HISS gives Sn substituting for Ge (6-fold site) in LaOsGe3 (I4mm) (3.7% Sn) a D(E) averaged from about 0.4 eV below to about 0.4 eV above EF of 0.278 states/eV per atom.
HSE06 predicts that Mo4Cr3 (I4/mmm) has a D(E) averaged from about 0.2 eV below to about 0.2 eV above EF of 0.479 states/eV per atom.
PBEsol gives La2FeAlO6 (I4/m) (remark: not the ground state; doubtful) an average electron effective mass of 1.93 mₑ.
PBEsol predicts that a (110)-oriented film of ScPd (~9 Å thick, outermost Sc replaced by Y) has a D(E) averaged from about 0.2 eV below to about 0.2 eV above EF of 0.815 states/eV per atom.
PBEsol gives the (10-10) face of RhZn2Al6 (P-62m) (thickness t = 6.1 Å) a vacuum work function of 4.48 eV.
LDA predicts that Cd4SeTe2S (Pm) has a V/N of 29.6 A^3/atom.
r²SCAN+SOC gives the neutral Si vacancy (site 6 of 6) in Si3GeSn2 (P3m1) (36-atom host supercell) (remark: doubtful: a label or description may not fit the structure that was computed) a D(E) averaged from about 0.4 eV below to about 0.4 eV above EF of 0.205 states/eV per atom.
HSE06 predicts that the (010) face of strontium disulfide (C2/c) (thickness t = 11.2 Å) has an E_vac − E_CBM of 2.50 eV.
LDA predicts that a (001) film of CdHfF6 (about 8 Å thick, with Br for the outermost F) has an ionization energy of 7.87 eV.
PBEsol gives a (0001)-oriented film of Pt3Zn2 (film thickness ~11 Å, {111}-oriented with respect to the parent cubic axes, Ir in place of the outermost Pt) a vacuum work function of 5.63 eV.
r²SCAN+rVV10 gives a substitutional In impurity at the Sn site (site 2 of 2) in ordered Sn0.6Ge0.4Se2 (P-3m1) (on 1 of 9 sublattice sites) a D(E) averaged from about 0.4 eV below to about 0.4 eV above EF of 0.339 states/eV per atom.
TASK gives the (010) surface of FePdSb4 (P21/c) (12.7 Å film) a computed electronic band gap of 0.00 eV.
r2SCAN gives a substitutional In impurity at the Zn site (5-fold site) in BaPtZn3 (I4mm) (on 1 of 15 sublattice sites) a D(E) averaged from about 0.4 eV below to about 0.4 eV above EF of 0.484 states/eV per atom.
LC-ωPBE predicts that a neutral As-on-In antisite (site 7 of 7) in In7GaAsSb7 (Cm) (48-atom host supercell) (remark: doubtful) has a total magnetic moment per cell of 0.500 Bohr magnetons and a maximum local spin moment of 0.109 Bohr magnetons.
PBEsol gives the (110) face of TaNbVW (F-43m) (thickness t = 6.7 Å) a surface energy of 2.81 J m⁻².
r²SCAN+D3(BJ)-ATM gives Rh substituting for Ge in LiNbO3-type ZnGeO3 (R3c) (1 in 8) a substitution energy of 3.35 eV.
MACE-MPA-0 (machine-learned potential) gives the (10-10) face of cadmium oxide (P6_3/m) (thickness t = 4.9 Å) a surface energy of 0.83 J m⁻². As measured, CdO (Fm-3m) has a mean surface energy of 0.5 J/m² (rough surface enthalpy from heat of dissolution of powder, heat of solution calorimetry).
PET-OMat-S (machine-learned potential) gives a substitutional Ru impurity at the Mo site in W2MoAl3N6 (P3m1) (on 1 of 4 sublattice sites) a substitution energy of 0.61 eV.
r²SCAN+rVV10 predicts that the (11-20) face of La2FeSnO6 (R-3) (thickness t = 11.6 Å) (remark: not the ground state) has a computed electronic band gap of 1.49 eV.
HSE06 predicts that the (11-20) face of LiAuC2 (P-6m2) (thickness t = 16.9 Å) has a computed electronic band gap of 2.07 eV.
HSE06 predicts that the (110) surface of Mg5Pd4Sn (P4/mmm) (8.8 Å film) (remark: doubtful: it includes the strain energy of another functional's geometry) has a surface energy of 0.99 J m⁻².
optB88-vdW predicts that the (100) face of SrMgPd (Pnma) (thickness t = 11.3 Å) has a vacuum work function of 3.89 eV.
HSE06 predicts that Y4Rh2Au (R-3m) has a D(E) averaged from about 0.2 eV below to about 0.2 eV above EF of 0.475 states/eV per atom.
PBEsol+DMFT predicts that Mn substituting for Fe in NaLa2FeO6 (R-3) (1 in 4) has a maximum dynamically screened moment of a d shell in the paramagnetic state of 2.853 Bohr magnetons and a maximum short-time (τ = 0) d-shell moment of 3.121 Bohr magnetons.